Computed values

Q: What does DFT-r2SCAN give for CsLiCdF4 (No. 123)?
A: The V/N is 19.7 Å³ per atom.